Simulation summary

| Compound | Symmetry | Case | Functional | Work function φ [eV] |
|---|---|---|---|---|
| NbPt2Pd6 | C2/m | (001) surface, 11.8 Å film | HSE | 4.95 |